Calculated properties

* boundary diffusion of N in hcp Ti along the (11-21)[1-100] symmetric tilt boundary: r2SCAN (remark: this method missed its lab check) interstitial nitrogen energy relative to the most stable nitrogen state there 0.00 eV